Computed values

AgCuHgSiS4 (space group I-4) / DFT (r2SCAN) (remark: without LO-TO splitting) / highest zone-center phonon frequency: 495 cm-1
orthorhombic TaRhP (space group Pnma, orthorhombic) / DFT (r2SCAN) (remark: has imaginary modes; without LO-TO splitting) / highest zone-center phonon frequency: 403 cm-1
TiV(PO4)3 (space group R3c) / DFT (r2SCAN) (remark: has imaginary modes; without LO-TO splitting) / highest zone-center phonon frequency: 1277 cm-1
Cu2(OH)3Cl (space group Pnma) / DFT (r2SCAN) (remark: without LO-TO splitting) / highest zone-center phonon frequency: 3536 cm-1
AgAlP2S6 (space group C2) / r²SCAN+rVV10 (remark: without LO-TO splitting) / highest zone-center phonon frequency: 561 cm-1
SrMn2F6 (space group P-31m) / r²SCAN+U (remark: without LO-TO splitting) / highest zone-center phonon frequency: 422 cm-1
anti-Ruddlesden-Popper Ca4Sb2O (space group I4/mmm) / r²SCAN+rVV10 (remark: without LO-TO splitting) / highest zone-center phonon frequency: 353 cm-1
tetragonal Nb$_{2}$FePdSn$_{2}$ (space group I-42d, tetragonal) / DFT (r2SCAN) (remark: without LO-TO splitting) / highest zone-center phonon frequency: 267 cm-1
half-Heusler HfRhAs (space group F-43m) / DFT (r2SCAN) (remark: without LO-TO splitting) / highest zone-center phonon frequency: 211 cm-1
GeS (space group Cmcm) / r²SCAN+rVV10 (remark: has imaginary modes; without LO-TO splitting) / highest zone-center phonon frequency: 299 cm-1
tetragonal Na$_{3}$SbS$_{4}$ / DFT (r2SCAN) (remark: without LO-TO splitting) / highest zone-center phonon frequency: 392 cm-1
orthorhombic BaMn$_{3}$(PO$_{4}$)$_{3}$ (space group Imma, orthorhombic) / r²SCAN+U (remark: without LO-TO splitting) / highest zone-center phonon frequency: 1117 cm-1
orthorhombic CuScZrS$_{4}$ (space group Imma, orthorhombic) / DFT (r2SCAN) (remark: without LO-TO splitting) / highest zone-center phonon frequency: 370 cm-1
trigonal Ba$_{9}$Sn$_{3}$N$_{2}$ (space group P-3m1, trigonal) / DFT (r2SCAN) (remark: has imaginary modes; without LO-TO splitting) / highest zone-center phonon frequency: 340 cm-1
diamond-cubic Ge (space group Fd-3m) / DFT (r2SCAN) (remark: without LO-TO splitting) / highest zone-center phonon frequency: 297 cm-1; vs experiment: highest zone-centre phonon 300.6 cm⁻¹ (diamond, Raman)
Nd2Pt2O7 (space group Fd-3m) / DFT (r2SCAN) (remark: without LO-TO splitting) / highest zone-center phonon frequency: 639 cm-1